Simulation summary

r2SCAN meta-GGA predicts that a (100)-oriented YSc₂ZrSb₂ surface in I4mm (4.2 Å thick film) has an average nearest-neighbor distance ⟨dNN⟩ of 2.974 Å, a separation of the film's two opposite outermost atomic planes of 2.899 Å and a shortest nearest-neighbor distance of 2.947 Å.
HSE06 hybrid DFT gives a (11-20)-oriented Al₄P₃As surface in P3m1 (3.9 Å thick film) an average nearest-neighbor distance ⟨dNN⟩ of 2.304 Å, a separation of the film's two opposite outermost atomic planes of 2.540 Å and a shortest nearest-neighbor distance of 2.289 Å.
r2SCAN meta-GGA gives a (010)-oriented Sn₂Si₅C surface in Cm (9.6 Å thick film) an average nearest-neighbor distance ⟨dNN⟩ of 2.165 Å, a separation of the film's two opposite outermost atomic planes of 8.954 Å and a shortest nearest-neighbor distance of 1.768 Å.
HSE06 hybrid DFT gives a (010)-oriented SrN₆ surface in Fddd (14.4 Å thick film) an average nearest-neighbor distance ⟨dNN⟩ of 1.376 Å, a separation of the film's two opposite outermost atomic planes of 12.89 Å and a shortest nearest-neighbor distance of 1.154 Å.
r2SCAN meta-GGA gives the (100) surface of LuAu3 in Pmmn (9.8 Å film) an average nearest-neighbor distance ⟨dNN⟩ of 2.919 Å, a separation of the film's two opposite outermost atomic planes of 7.612 Å and a shortest nearest-neighbor distance of 2.901 Å.
r2SCAN meta-GGA gives a (100)-oriented Th₂Pd₂In surface in P4/mbm (11.7 Å thick film) an average nearest-neighbor distance ⟨dNN⟩ of 2.899 Å, a separation of the film's two opposite outermost atomic planes of 10.14 Å and a shortest nearest-neighbor distance of 2.799 Å.
r2SCAN meta-GGA gives a (110)-oriented CaScZnGa surface in F-43m (9.7 Å thick film) an average nearest-neighbor distance ⟨dNN⟩ of 2.876 Å, a separation of the film's two opposite outermost atomic planes of 8.531 Å and a shortest nearest-neighbor distance of 2.767 Å.
r2SCAN+rVV10 predicts that a sheet of Mg2CoBr6 in P-31m (1 layer) has an average nearest-neighbor distance ⟨dNN⟩ of 2.613 Å, a separation of the outermost nuclei along the surface normal of 2.953 Å and an a-axis length of 6.560 Å.